* GeSi₃ (C2, monoclinic), -1.5% biaxial strain in the (001) plane: MACE-MPA-0 (machine-learned potential) volume 21.8 Å³/atom